Calculated properties

Ru(10-15) slab with adsorbed cyclo[C(C(CH2)2)CHCHC(CH3)CHCH]
functional: r2SCAN+rVV10//rev-vdW-DF2
remark: the same calculation in rev-vdW-DF2 missed its lab check
formation energy (against CH4(g) and H2(g)): 7.06 eV